[DFT-r2SCAN] Nd3Si2O8Cl (C2/c): bulk modulus divided by modulus of rigidity = 2.23, longitudinal sound velocity = 5.85 km/s, shear sound velocity = 3.10 km/s, average sound velocity = 3.47 km/s, Θ_D = 427 K, minimum lattice thermal conductivity κ_min = 1.2 W m⁻¹ K⁻¹